Simulation summary

At the r²SCAN + spin-orbit coupling level, Mn2TiO6 (C2/m) shows an orbital contribution to the Mn magnetic moment with spins oriented along [−0.27 0 1] of -0.014 μB and a Mn orbital moment for magnetization along the b axis of -0.011 μB.
At the r2SCAN meta-GGA level, Al(IO3)3 (P6_3) shows a conduction-band polaron mass of 1.3 m0.
According to r²SCAN + spin-orbit coupling, Ni2Pd8Al (C2/m) has an orbital contribution to the Ni magnetic moment with spins oriented along [0.11 0 1] of 0.083 μB.
At the r2SCAN meta-GGA level, the 193Ir Mössbauer resonance in Hf4IrGa3 (Pmm2) shows a QS(Ir) of -3.70 mm/s, an EFG tensor eigenvalue V_zz for Ir of -22.4 ×10²¹ V/m² and an Ir quadrupolar asymmetry parameter η_Q of 0.67.
At the r²SCAN + spin-orbit coupling level, Zr6O11 (Pmm2) (remark: The undoped crystal's own electrons and holes change the coefficient by 10 μV/K or more up to 10¹⁸ per cm³ at 600 K and up to 10¹⁹ at 900 K, and the second set's often at heavier doping and lower temperature too. Those values hang on the gap, and on giving electrons and holes the same relaxation time. r2SCAN usually makes a gap too narrow. HSE06 gives these bands a gap of 1.15 eV) shows a relaxation-time-normalized electrical conductivity of the undoped crystal parallel to the a axis at 300 K of 1.4e-05 ×10¹⁸ per Ω m s and an intrinsic b-axis conductivity normalised by the relaxation time τ at 300 K of 8.5e-06 ×10¹⁸ per Ω m s.
At the r2SCAN meta-GGA level, the 197Au Mössbauer resonance in YPd4Au3O12 (Im-3) shows a QS(Au) of -1.67 mm/s, an EFG tensor eigenvalue V_zz for Au of -15.2 ×10²¹ V/m² and an Au quadrupolar asymmetry parameter η_Q of 0.48.
According to r²SCAN + spin-orbit coupling, In2MoO6 (P4_2/mnm) (remark: The undoped crystal's own electrons and holes change the coefficient by 10 μV/K or more up to 10¹⁸ per cm³ at 900 K, and the second set's often at heavier doping and lower temperature too. Those values hang on the gap, and on giving electrons and holes the same relaxation time. r2SCAN usually makes a gap too narrow. HSE06 gives these bands a gap of 2.32 eV) has a Seebeck coefficient along a at zero doping and T = 600 K of -350 uV/K and an undoped c-axis Seebeck coefficient at 600 K of -936 uV/K.
At the r²SCAN + spin-orbit coupling level, holes in LaPdSb (P63/mmc) (remark: The undoped crystal's own electrons and holes change the coefficient by 10 μV/K or more up to 10²⁰ per cm³ at 300 K, up to 10²⁰ at 600 K and up to 10²⁰ at 900 K, and the second set's often at heavier doping and lower temperature too. Those values, of which some even have their sign reversed, hang on the overlap, and on giving electrons and holes the same relaxation time) shows a Seebeck coefficient α for a doping density of 1e+20/cm³ at 300 K of 3 uV/K and a Seebeck coefficient α for a doping density of 1e+21/cm³ at 300 K of 14 uV/K.
At the r2SCAN meta-GGA level, GaAl(PO4)2 (C2) (at 300 K) shows a 4ph percentage of the scattering rate of heat-carrying modes of 14 and a percentage contribution of tunneling to thermal conductivity of 6.
According to r²SCAN+rVV10, C12H15N3O4 (P1) has an average QTAIM charge of H of 0.18 e.
At the r²SCAN with HSE06 band edges level, the point defect Co_{Ti} in beta-Al2TiO5 shows a number of unpaired electrons (q = +3) of 2.
At the GW (G0W0 from r²SCAN) level, Cu2InGaS4 (I-42m) shows a calculated E_g (direct) of 1.37 eV, a calculated fundamental gap including spin–orbit effects of 1.35 eV and a calculated spin-orbit-corrected direct band-gap energy of 1.35 eV.